First-principles data

Mn3Pd12Te in P4/mmm by r2SCAN meta-GGA => energy of formation -0.3 eV per atom
RhAuBi6 in R-3 by r2SCAN+rVV10 => volume 28 Å³ per atom
La2Au4ZnAl3 in P-4m2 by r2SCAN meta-GGA => mean Bader basin volume (La) 22.4 Å³, mean Bader basin volume (Au) 30.2 Å³, mean Bader basin volume (Zn) 14.9 Å³, mean Bader basin volume (Al) 9.2 Å³
Na4Y3CrS8 in R-3m by r2SCAN meta-GGA => electrons per atom (filled shells, Y 4d) 1.8, electrons per atom (filled shells, Cr 3d) 4.6, band centre from the valence band top (filled shells, Cr 3d) -1.69 eV, electrons per atom (filled shells, S 3p) 4.9, band centre from the valence band top (filled shells, S 3p) -1.72 eV
MgTaNbO6 in P21212 by r2SCAN meta-GGA => shear modulus 79.9 GPa, Young's modulus 204 GPa, Poisson ratio 0.28, density 6.41 g/cm³, hydrostatic bulk modulus 152 GPa, universal anisotropy index 0.18
Pd12Sn3Bi in P4/mmm by r2SCAN meta-GGA => nearest neighbours (Pd–Pd) 2.81 Å, nearest neighbours (Pd–Sn) 2.81 Å, nearest neighbours (Pd–Bi) 2.85 Å
Sc8Fe2Ag in Imm2 by r2SCAN meta-GGA => nearest neighbours (Sc–Fe) 2.60 Å, nearest neighbours (Sc–Ag) 2.71 Å
W3Mo in Cmcm by r2SCAN meta-GGA => reflectance (450 nm) 53 %, reflectance (550 nm) 56 %, reflectance (633 nm) 55 %, reflectance (650 nm) 56 %